First-principles data

ωB97M-V/SMD//B3LYP-D4 gives the reaction of HF with Si(OH)F2–OSiH3 (model compound for SiO2) that cleaves the Si–O linkage in aqueous solution (with 1 more explicit water and 1 M etchant, adduct-forming associative path) (remark: this method missed its lab check) an electronic energy change from the isolated reactants to intermediate 3 (adduct) of -27.6 kJ mol⁻¹ and a product complex (PC) electronic energy relative to infinitely separated reactants of -25.8 kJ mol⁻¹. ωB97M-V/SMD//B3LYP-D4 predicts that HF2⁻-mediated Si-Si bond rupture of SiH2(NH2)-SiH3 in aqueous solution, a cluster model of SRN (silicon-rich nitride) (3 extra explicit H2O, [etchant] = 1 M, associative pathway) (remark: this method missed its lab check) has a ΔE_el of INT3 relative to the separated reactants, bond broken and new group on the center of -74.7 kJ mol⁻¹, a ΔE_el(TS4, H transfer) vs. separated reactants of -39.3 kJ mol⁻¹ and a product complex (PC) electronic energy relative to infinitely separated reactants of -192.6 kJ mol⁻¹. ωB97M-V/SMD//B3LYP-D4 gives Si-O scission by HO2⁻(aq) (no O-O scission in the anion, SiO2 modeled as the cluster Si(OH)F2-OSi(OH)3) (3 extra explicit H2O, [etchant] = 1 M, associative pathway) (remark: this method missed its lab check) an electronic energy change from the isolated reactants to intermediate 3 (adduct) of -82.0 kJ mol⁻¹, an E_el(TS4, Si–O cleavage) − E_el(separated reactants) of -81.6 kJ mol⁻¹ and a product complex (PC) electronic energy relative to infinitely separated reactants of -119.0 kJ mol⁻¹. ωB97M-V/SMD//B3LYP-D4 predicts that Nb–O bond cleavage in NbO(OH)2-ONbO(OH)2 (a cluster model of Nb2O5) by H2O2 in aqueous solution with the reagent's O–O bond left intact (microsolvated by 3 extra waters, 1 mol/L etchant, metal binds the entering ligand first) (remark: this method missed its lab check; includes the metal's uptake of water; the metal may hold too few waters; forms with a further bridge, which can be much lower, were left out) has an electronic energy of the third intermediate, bond-intact adduct with a new group other than water on the metal, measured from the separated reactants of -131.1 kJ mol⁻¹.